First-principles data

According to HSE06 on r2SCAN geometries, a Ga atom (with a share of the trapped electrons; neighbours O at 1.90, 1.91 and 1.95 Å; nearest metal In at 2.95 Å; 1.38 Å from the defect) at an O vacancy (charge 0; the missing O was bonded to 3 In and 1 Ga; nearest metals Ga at 1.4 Å, In at 1.9 Å, In at 2.2 Å, In at 2.6 Å and Ga at 3.4 Å) in a-InGaZnO4 (remark: such values missed their lab check; a learned potential made the glass) has a quadrupole coupling C_Q of ⁷¹Ga of 14.8 MHz and a field-gradient asymmetry η of 0.23.